Sc4Pt3Ag (R-3m) | r2SCAN meta-GGA | Sc 3d orbital occupancy per atom: 1.8 | band center ε_3d − E<sub>F</sub> of occupied Sc states: -2.78 eV | Pt 5d orbital occupancy per atom: 9.0 | band center ε_5d − E<sub>F</sub> of occupied Pt states: -3.82 eV | Ag 4d orbital occupancy per atom: 9.7 | band center ε_4d − E<sub>F</sub> of occupied Ag states: -5.65 eV